At the r²SCAN+rVV10//rev-vdW-DF2 level, NH2NH adsorbed on Ir(211) precovered with 9.1 NH per nm² (1.09 nm² cell) (remark: the same calculation in rev-vdW-DF2 missed its lab check on clean surfaces; the layer rearranges into a higher form than its reference, and a lower one may exist) shows a formation energy referenced to gas-phase NH<sub>3</sub> and H<sub>2</sub> of 1.31 eV and a ΔΔE_ads vs. clean surface (positive = weaker binding) of 1.32 eV. At the rev-vdW-DF2 level, CH<sub>3</sub>CH<sub>2</sub>O on the (0001) surface of ruthenium precovered with 2.9 CH<sub>2</sub>CHCH<sub>2</sub> species per nm² (1.02 nm² cell) (remark: this method missed its lab check on clean surfaces) shows a formation energy relative to CH<sub>4</sub>(g), H<sub>2</sub>O(g) and H<sub>2</sub>(g) of 0.89 eV and a ΔΔE_ads vs. clean surface (positive = weaker binding) of 0.19 eV.